Simulation summary

the aqueous cleavage of the Ge-Ge bond of Ge(OH)2F-GeH3 (a cluster model of germanium) by HF, 3 further explicit waters, etchant at 1 mol/L, associative path; ωB97M-V/SMD//B3LYP-D4 (remark: this method missed its lab check; ωB97M-V's barriers for Ge and SiGe are far above those from measured etch rates); Gibbs free energy barrier at 25 °C (largest rise from the reactants or any preceding minimum) 175.3 kJ mol⁻¹; log10(k_Eyring/s⁻¹) per bond at 25 °C with 1 mol/L etchant -17.9; Eyring log(k2/M⁻¹ s⁻¹) per bond at 25 °C and infinite dilution -17.9
aqueous cleavage of the Ge-Si bond of Ge(OH)-Si at a corner of a ten-atom cage cut from silicon and capped with H, as on a (111) face, with Si elsewhere (a cluster model of SiGe) by OH⁻, 3 further explicit waters, etchant at 1 mol/L, an alternative to the lowest path found, associative path; ωB97M-V/C-PCM//B3LYP-D4 (remark: this method missed its lab check; ωB97M-V's barriers for Ge and SiGe are far above those from measured etch rates); Gibbs free energy barrier at 25 °C (largest rise from the reactants or any preceding minimum) 96.9 kJ mol⁻¹
aqueous Ge-Si scission with OH⁻ as the etching species (GeH(SiH3)F-SiH3 cluster for SiGe), 3 further explicit waters, etchant at 1 mol/L, associative path; LC-ωPBE-D3(BJ)/SMD//B3LYP-D4 (remark: this method missed its lab check; ωB97M-V's barriers for Ge and SiGe are far above those from measured etch rates); Gibbs free energy barrier at 25 °C (largest rise from the reactants or any preceding minimum) 124.4 kJ mol⁻¹; log10(k_Eyring/s⁻¹) per bond at 25 °C with 1 mol/L etchant -9.0
the aqueous oxidation of the Si-H bond of Si(OH)3-H by H2O2 with HF, 3 further explicit waters, etchant at 1 mol/L, its parts already together, an alternative to the lowest path found, multistep oxidation; PBE0-D3(BJ)/SMD//B3LYP-D4 (remark: this method missed its lab check; a structure keeps a stray imaginary mode); Gibbs free energy barrier at 25 °C (largest rise from the reactants or any preceding minimum) 98.1 kJ mol⁻¹
aqueous cleavage of the Si-O bond of Si(OH)3-OGe(OH)3 (a cluster model of SiGe's oxide) by HF with H3PO4, 3 further explicit waters, etchant at 1 mol/L, its parts already together, associative path; ωB97M-V/C-PCM//B3LYP-D4 (remark: this method missed its lab check); Gibbs free energy barrier at 25 °C (largest rise from the reactants or any preceding minimum) 75.0 kJ mol⁻¹; decadic logarithm of the Eyring–Polanyi rate per bond in s⁻¹ at 25 °C with the pre-formed etchant complex at 1 mol dm⁻³ -0.3
Si–C bond cleavage by aqueous HF2⁻ in the low-k organosilicate cluster model Si(OH)3-CH3, 1 further explicit water, etchant at 1 mol/L, associative path; ωB97M-V/SMD//B3LYP-D4 (remark: this method missed its lab check; B3LYP-D4 and ωB97M-V disagree, so the saddle may be misplaced; with so few waters the barrier may be far off); Gibbs free energy barrier at 25 °C (largest rise from the reactants or any preceding minimum) 147.5 kJ mol⁻¹; log10(k_Eyring/s⁻¹) per bond at 25 °C with 1 mol/L etchant -13.0; Eyring log(k2/M⁻¹ s⁻¹) per bond at 25 °C and infinite dilution -13.0
Si-O bond-breaking step in wet etching of Zr silicate by aqueous HF2⁻ (cluster model SiF3-OZr(OH)3), 3 further explicit waters, etchant at 1 mol/L, an alternative to the lowest path found, associative path; PBE0-D3(BJ)/SMD//B3LYP-D4 (remark: this method missed its lab check; the metal has fewer neighbors than in many solids, so may react far more easily than its film; the metal may hold too few waters; forms with a further bridge, which can be much lower, were left out); Gibbs free energy barrier at 25 °C (largest rise from the reactants or any preceding minimum) 56.3 kJ mol⁻¹
Si–N bond-breaking reaction of Si(OH)3-NH2 (a cluster representing silicon nitride) with F⁻ and NH4⁺ in water, 3 further explicit waters, etchant at 1 mol/L, its parts already together, a second alternative to the lowest path found, associative path; DLPNO-CCSD(T)/CBS//B3LYP-D4 plus ωB97M-V/SMD solvation (remark: this method missed its lab check; ωB97M-V's Si-N barriers are far below those from measured etch rates); Gibbs free energy barrier at 25 °C (largest rise from the reactants or any preceding minimum) 47.6 kJ mol⁻¹
aqueous-phase scission of the scandium–oxygen bond in ScCl2(H2O)-OSc(OH)2(H2O) (a molecular model for Sc2O3) by HF, 3 further explicit waters, etchant at 1 mol/L, a path on which the metal first binds the new group; ωB97M-V/C-PCM//B3LYP-D4 (remark: this method missed its lab check; the metal has fewer neighbors than in many solids, so may react far more easily than its film; the metal may hold too few waters; ωB97M-V's barriers on metals are below measured ones; forms with a further bridge, which can be much lower, were left out); Gibbs free energy barrier at 25 °C (largest rise from the reactants or any preceding minimum) 64.3 kJ mol⁻¹; log10(k_Eyring/s⁻¹) per bond at 25 °C with 1 mol/L etchant 1.5
aqueous-phase scission of the zinc–selenium bond in Zn(OH)(H2O)2-SeH (a molecular model for ZnSe) by H3PO4, 3 further explicit waters, etchant at 1 mol/L, a path on which the metal first binds the new group; ωB97M-V/SMD//B3LYP-D4 (remark: this method missed its lab check; the metal has fewer neighbors than in many solids, so may react far more easily than its film; the metal may hold too few waters; ωB97M-V's barriers on metals are below measured ones); Gibbs free energy barrier at 25 °C (largest rise from the reactants or any preceding minimum) 47.1 kJ mol⁻¹; log10(k_Eyring/s⁻¹) per bond at 25 °C with 1 mol/L etchant 4.5
F⁻(aq) with NH4⁺(aq) cleaving the Si-Si bond of SiH(OH)-Si on an edge of a ten-atom silicon cluster capped with H modelling a (100) surface, 3 further explicit waters, etchant at 1 mol/L, its parts already together, associative path; LC-ωPBE-D3(BJ)/SMD//B3LYP-D4 (remark: this method missed its lab check; B3LYP-D4 and ωB97M-V disagree, so the saddle may be misplaced); Gibbs free energy barrier at 25 °C (largest rise from the reactants or any preceding minimum) 68.0 kJ mol⁻¹; decadic logarithm of the Eyring–Polanyi rate per bond in s⁻¹ at 25 °C with the pre-formed etchant complex at 1 mol dm⁻³ 0.9
Si(SiH3)3-H cluster (silicon model) with its Si-H bond oxidized by H2O2 and HF in aqueous solution, 3 further explicit waters, etchant at 1 mol/L, its parts already together, one-step oxidation; LC-ωPBE-D3(BJ)/SMD//B3LYP-D4 (remark: this method missed its lab check); Gibbs free energy barrier at 25 °C (largest rise from the reactants or any preceding minimum) 164.2 kJ mol⁻¹; decadic logarithm of the Eyring–Polanyi rate per bond in s⁻¹ at 25 °C with the pre-formed etchant complex at 1 mol dm⁻³ -16.0
aqueous cleavage of the Si-N bond of Si(SiH3)3-NHSiH3 (a cluster model of silicon-rich nitride) by water, 3 further explicit waters, in pure water, an alternative to the lowest path found, direct path with no adduct; PBE0-D3(BJ)/SMD//B3LYP-D4 (remark: this method missed its lab check; ωB97M-V's Si-N barriers are far below those from measured etch rates); Gibbs free energy barrier at 25 °C (largest rise from the reactants or any preceding minimum) 93.6 kJ mol⁻¹
Si–O bond cleavage in Si(OSiH3)(OH)2-OH (SiO2 cluster model) by HO2⁻ in aqueous solution with the anion's O–O bond left intact, 3 further explicit waters, etchant at 1 mol/L, associative path; ωB97M-V/SMD//B3LYP-D4 (remark: this method missed its lab check); Gibbs free energy barrier at 25 °C (largest rise from the reactants or any preceding minimum) 71.0 kJ mol⁻¹; log10(k_Eyring/s⁻¹) per bond at 25 °C with 1 mol/L etchant 0.4; Eyring log(k2/M⁻¹ s⁻¹) per bond at 25 °C and infinite dilution 3.2
TiF3-NHTi(OH)3 + HF/H3O⁺ reaction (aq, Ti–N cleavage, cluster model of oxidized Ti nitride surface), 3 further explicit waters, etchant at 1 mol/L, its parts already together, a path on which the metal first binds the new group; r2SCAN-D4/SMD//B3LYP-D4 (remark: this method missed its lab check; the metal has fewer neighbors than in many solids, so may react far more easily than its film; the metal may hold too few waters; ωB97M-V's barriers on metals are below measured ones; forms with a further bridge, which can be much lower, were left out); Gibbs free energy barrier at 25 °C (largest rise from the reactants or any preceding minimum) 32.5 kJ mol⁻¹; decadic logarithm of the Eyring–Polanyi rate per bond in s⁻¹ at 25 °C with the pre-formed etchant complex at 1 mol dm⁻³ 7.1
Al(OH)2(H2O)-SbH2 + H2O2 reaction in water (Al–Sb bond oxidation, cluster model of AlSb), 3 further explicit waters, etchant at 1 mol/L, an alternative to the lowest path found, multistep oxidation; ωB97M-V/SMD//B3LYP-D4 (remark: this method missed its lab check; the metal has fewer neighbors than in many solids, so may react far more easily than its film; the metal may hold too few waters; ωB97M-V's barriers on metals are below measured ones); Gibbs free energy barrier at 25 °C (largest rise from the reactants or any preceding minimum) 52.0 kJ mol⁻¹